CCSD(T)//ωB97X-D3(BJ) run on gas-phase ion-pair formation e⁻ + LaCl2(NHtBu) → LaCl2⁻ + NHtBu⁺ (rearranged) + e⁻ (remark: not checked against measurements) finished: 0 K thermochemical threshold energy = 7.67 eV